Calculated properties

We ran PBEsol on the band of the bend of NH bonded to two Si (mixed with the antisymmetric Si-N stretch of NH bonded to two Si; 9 modes per cell) on β-Si3N4(0001) with 6.0 Cl and 6.0 NH per nm² (1.5 nm² cell) (remark: such values missed their lab check in r2SCAN+rVV10) and found that its harmonic freq. (intensity-weighted avg.) is 1139 cm⁻¹.

When the reaction chain-C6* → CCCCC* + C* on Al/Sc-terminated Al3Sc(111) (chain-C6: a chain of bare carbon atoms) is calculated with rev-vdW-DF2 (remark: the surface itself rearranges), the length of the breaking C-C bond at the TS is 2.03 Å, the abs(ν_imag) at the TS, rigid slab is 228 cm⁻¹, the total net Bader charge of the adsorbed species in the TS geometry is -5.91 e and the ΔZPE‡ (forward) is -0.06 eV.

We ran r²SCAN+rVV10 on the reaction Br(g) → Br(surface) on bare buckled-dimer Si(100), p(2×2) cell, following bromine adsorption to 3.4 × 10¹⁴ cm⁻² (1.18 nm² cell) (remark: this method missed its lab check on metals) and found that its mean reaction energy between zero coverage and this coverage is -3.64 eV.

When the intermediate in the aqueous cleavage of the Si-C bond of Si(OH)3-C(SiH3)3 (a cluster model of SiC or SiCO) by OH⁻ (3 further explicit waters, etchant at 1 mol/L, associative path; at this point: adduct) is calculated with B3LYP-D4/C-PCM, the length of the Si–C bond to the leaving group is 1.924 Å.

We ran PBEsol ΔSCF on r²SCAN+rVV10 geometries on a Si atom (in C4H13N2Si; bonded to H and 2 N, and to O of the surface) of the adsorbed product of the step O-H* + SiH(NMe2)3 → O-SiH(NMe2)2* + HNMe2 on amorphous SiO2 with 4.1 OH per nm² (coverage 0.69 per nm²) (remark: not checked against measurements; one small patch, and a learned potential made the glass; the surface is metastable, as it has a lower form; the product may have lower forms) and found that its core-level Si 2p3/2 binding-energy shift (relative to Si bonded to H and 3 N in gaseous SiH(NMe2)3) is 1.03 eV.

We ran LDA on wurtzite Al0.75Sc0.25N doped with Si (6.25% of cation sites), charge-compensated by cation vacancies (2.08% of cation sites) ((0001) film at -2% biaxial strain, one quasi-random Al32Sc12Si3N48 cell, single domain) (remark: not checked against measurements) and found that its piezoelectric coefficient e33 is 1.86 C m⁻², its piezoelectric coefficient e31 is -0.71 C m⁻², its piezoelectric coefficient e15 is -0.47 C m⁻² and its e31,f is -1.58 C m⁻².

When wurtzite AlN doped with 27.1% Sc on the cation sites ((0001) film at -1% biaxial strain, one quasi-random Al35Sc13N48 cell, uniform polarization reversal through the layered hexagonal structure) is calculated with HSE06 on r²SCAN+rVV10 geometries (remark: not checked against measurements), the ferroelectric switching energy barrier is 345.3 meV per formula unit.

When the transition state for protolytic elimination of HF from MoF6 + (CH3)3CNH2 to form Mo((CH3)3CNH)F5 in the gas phase (singlet path) is calculated with ωB97X-D3(BJ), the d(Mo–F) of the breaking bond is 2.46 Å, the Mayer bond order (MBO) of the Mo–F bond being broken is 0.38, the d(H–N) of the breaking bond is 1.45 Å, the Mayer bond order (MBO) of the H–N bond being broken is 0.23, the forming Mo–N bond length is 2.05 Å and the Mayer's bond order for the nascent molybdenum-nitrogen bond is 0.93.

We ran r²SCAN+rVV10 on a free-standing (110) film of 3 cation layers cut from non-polar orthorhombic (Pbcn) HfO2 (indexed on a 4.9 × 5.7 × 5.2 Å cell, bare) (remark: not checked against measurements; the k-mesh can miss a band edge) and found that its IP (average of both sides) is 6.84 eV, its electron affinity χ (two-surface average) is 1.98 eV and its calculated electronic band gap (counting any surface states) is 4.86 eV.

We ran HSE06-D3(BJ)//r²SCAN+rVV10 on the reaction O-H* + O-Si(SiCl3)Cl2* → (O)2Si(SiCl3)Cl* + HCl (later ligand exchange; following O-H* + Si2Cl6 → O-Si(SiCl3)Cl2* + HCl; the grafted Si is bonded to one O of the surface; SiCl3 = trichlorosilyl) on amorphous InGaZnO4 with 6.9 OH/nm² (1.16 nm² cell) (remark: not checked against measurements; may be largely strain; one patch of a glass that a learned potential made) and found that its ΔE to the non-interacting products (reaction energy) is 0.28 eV, its reaction energy, final state = products on the surface before desorption is -0.21 eV and its energy required to desorb the gaseous product is 0.50 eV.

We ran r²SCAN+rVV10 on wurtzite AlN doped with 16.7% Gd on the cation sites ((0001) film at -1% biaxial strain, one quasi-random Al40Gd8N48 cell, single domain) (remark: this method missed its lab check) and found that its d33,f along the film normal is 4.34 pm/V.

We ran PBE0-D3(BJ) on the gas-phase reaction Ti(OtBu)4 → Ti(OH)(OtBu)3 + Me2C=CH2 (remark: not checked against measurements) and found that its reaction enthalpy change, ΔH_rxn (298 K) is 82.1 kJ mol⁻¹ and its entropy of reaction at 298 K and 1 bar is 195 J/(mol K).

When the reaction RuCp2(g) + 10 HCOOH(g) → Ru(s) + 20 CO(g) + 15 H2(g) is calculated with RPBE//rev-vdW-DF2 (remark: this method missed its lab check, putting depositions too far uphill), the ΔE_elec of reaction is 20.01 eV, the reaction free energy at 200 °C with each gas at 1 bar is -0.03 eV, the reaction free energy at 300 °C with each gas at 1 bar is -3.38 eV and the reaction free energy at 400 °C with each gas at 1 bar is -6.75 eV.

When the gas-phase dissociative ionization e⁻ + CuCp(N2) → CuCp + N2⁺ + 2 e⁻ is calculated with B2GP-PLYP-D3(BJ)//ωB97X-D3(BJ) (remark: not checked against measurements), the thermodynamic threshold energy at 0 K is 16.78 eV.

We ran r²SCAN+rVV10 on interstitial Mo (Mo_i) in GaSb (remark: this charge state isn't settled) and found that its QTAIM charge of the Mo atom with the defect in the +2 charge state is 0.51 e.

We ran HSE06 on a Mo-on-Mg substitution (Mo_Mg) in MgAl2O4 spinel in Fd-3m (remark: less sure for a partly filled d or f shell; a charge may not be stable; the host's gap may be too narrow) and found that its transition level ε(1−/2−) measured from the VBM is 7.00 eV and its transition level ε(1−/2−) measured down from the CBM is 0.18 eV.